Simulation summary

Sr3Nb2TiO9 (P-3m1) | PBEsol | lattice constant a: 5.625 Å | lattice constant c: 6.896 Å
CuInS2 (#194), substitutional nickel on the copper site, 1 out of 8 | PBE | lattice constant a: 3.934 Å | lattice constant c: 14.06 Å | mean distance from the doped site to its 2 nearest neighbours: 2.105 Å | change in volume per atom: -0.213 %
In4GaAs2Sb3 (#160) | PBE | lattice constant a: 4.516 Å | lattice constant c: 55.36 Å | density: 5.319 g/cm³ | mean distance to the nearest neighbour: 2.728 Å | shortest distance between two atoms: 2.672 Å
Nb4FeSi (#124) | PBE | lattice constant a: 6.162 Å | lattice constant c: 5.092 Å | density: 7.823 g/cm³ | mean distance to the nearest neighbour: 2.572 Å | mean distance from Fe to its 10 nearest neighbours: 2.578 Å
Mn3Sn (P63/mmc) | PBEsol | lattice constant a: 5.367 Å | lattice constant c: 4.248 Å | density: 8.884 g/cm³ | mean distance to the nearest neighbour: 2.495 Å | shortest distance between two atoms: 2.430 Å
Mg3SbBi (#156), -0.8% biaxial strain in the (0001) plane | PBEsol | lattice constant a: 4.566 Å | lattice constant c: 7.290 Å
ThRu2Ge2 (I4/mmm) | r2SCAN | lattice constant a: 4.287 Å | lattice constant c: 9.920 Å
Cd4Hg2S5Se (#8) | PBEsol | lattice constant a: 15.36 Å | lattice constant b: 4.164 Å | lattice constant c: 9.905 Å